Computed values

Hf3Zr5N8 (P3m1) by optB88-vdW (remark: doubtful: it includes the strain energy of another functional's geometry) → E_rel (reference: P-6m2 ordering, 38% unlike pairs) 0.722 meV atom⁻¹